Simulation summary

Compound	Symmetry	Functional	Result	experiment
Sr2RhTaO6	I4/m	r2SCAN meta-GGA	theoretical density 7.37 g/cc	-
CuGe2P3	Imm2	HSE06+SOC	minimum electron effective mass m*e,min over all directions 0.13 m₀; largest principal electron effective mass 0.34 m₀; conduction-band density-of-states effective mass 0.33 m₀; effective conduction band density of states (300 K) 4.7e+18 per cm³; hole effective mass mp* 0.32 m₀; mh* in the lightest direction 0.14 m₀	CuGe2P3 (F-43m): hole mass = 0.56 m_e (optical effective mass, p-type, Hall and infrared reflectivity)
CdEuPd	Pnma, No. 62	r2SCAN meta-GGA	product of resistivity and electron mean free path along the least favourable axis 21.9 ×10⁻¹⁶ Ω m²; current spin polarisation P -25 %	-
RbSH	R3m	r2SCAN+rVV10	average volume per atom 25.5 A^3/atom	-
C7H7Cl2CuNO	P-1, No. 2	r2SCAN+rVV10	μ_N 0.05 μB; μ_Cu 0.62 μB; μ_O 0.05 μB	-
chalcomenite (CuSeO3·2H2O)	-	r2SCAN+U	ΔEf -1.01 eV per atom	formation enthalpy = -0.94089 eV/atom (single crystal, 298.15 K, reaction calorimetry)
YUC2	R-3m	r2SCAN meta-GGA	ΔEf -0.44 eV per atom	-
C2InSZr4	P-6m2, No. 187	r2SCAN meta-GGA	average volume per atom 17.0 A^3/atom	-